Calculated properties

TiSnSSe3, neutral missing sulfur atom (V(S)) (3-fold site) in a sheet, 36-atom host supercell by HSE12s (remark: doubtful) → density of states N(E) averaged over approximately EF ± 0.4 eV 0.118 states/eV per atom
PbO [P2_12_12_1, No. 19], substitutional indium impurity at the lead site (In(Pb)) (site 2 of 2), 1 of 16 replaced by r2SCAN+rVV10 → total magnetization of the cell 1 μB, largest atomic spin magnetic moment 0.117 μB
(100) TiRh2Si surface [I4/mmm, No. 139], slab thickness = 5.9 Å by GGA-PBEsol → work function Φ 4.4 eV
PtPd5 [P-6m2, No. 187], substitutional iron impurity at the palladium site (Fe(Pd)) (site 2 of 3), 1 of 45 replaced by r²SCAN → a 2.745 angstrom, unit-cell parameter c 13.83 angstrom, mean distance between the dopant and its 12 nearest neighbours 2.731 angstrom, change in cell volume per atom -0.044 %
TiPt4, (001)-cut slab, around 14 Å in thickness, indices relative to the ordered structure's axes, outermost Pt exchanged for Ni by OFR2 → work function Φ 4.2 eV
Hf3Rh2NiGa3 [P31m, No. 157], neutral missing rhodium atom (V(Rh)), 27-atom supercell, referenced to the pure elements by GGA-PBEsol → formation energy E_f 2.6 eV
SrCaNH [Imma] by r²SCAN → electron band mass 0.66 mₑ
(100) HfNiGe2 surface [Pmn2_1, No. 31], slab thickness = 3.9 Å by GGA-PBEsol → work function Φ 4.8 eV